r2SCAN run on Ni2Pd2Au [P-3m1], (01-11) surface finished: work function = 4.96 eV
r2SCAN run on WMo2B2 [Cmmm], (101) surface finished: work function = 4.86 eV
r2SCAN run on Y3FeNi [C2/m], (10-1) slab finished: work function = 2.71 eV
PBEsol run on Ni9Ge [P4/m], (100) surface finished: work function = 4.83 eV
r2SCAN run on MnCoAl2 [I4/mmm], (101) slab finished: work function = 3.83 eV
r2SCAN run on Fe3Ga2 [R-3m], (10-11) surface finished: work function = 4.41 eV
r2SCAN run on lithium cyanide [Cmcm], (001) slab finished: work function = 2.79 eV
r2SCAN+rVV10 run on Cr3Mn2 [I4/mmm], (118) slab finished: work function = 3.91 eV
r2SCAN run on MgAu [I41/amd], (114) slab finished: work function = 3.93 eV
r2SCAN+rVV10 run on NaPd2Pb [Fm-3m], (110) slab finished: work function = 3.51 eV
r2SCAN run on VFeP [Pnma], (013) slab finished: work function = 4.28 eV
r2SCAN run on Fe3Co4 [C2/m], (40-1) slab finished: work function = 4.87 eV